crystal & case & theory & remark & ¹¹⁵In nuclear quadrupole coupling constant (C_Q) [MHz] & asymmetry parameter of the nuclear quadrupole interaction \\
\hline
low-density amorphous InGaZnO4 (5.53 g/cm³) & In atom (bonded to 4 O; to 5 O without the defect; 3.31 Å from the defect) at an O vacancy holding one H (charge -1; as H on metal; the missing O was bonded to 2 In and 1 Zn; nearest metals Zn at 1.7 Å, In at 1.7 Å, In at 2.3 Å, Zn at 3.2 Å and In at 3.3 Å) & r²SCAN & such values missed their lab check, which had only other elements; a learned potential made the glass; metals trap two of the electrons, and in HSE06 such forms are almost never as stable as charge +1; the sign means little, as η is near 1 & -236 & 0.90 \\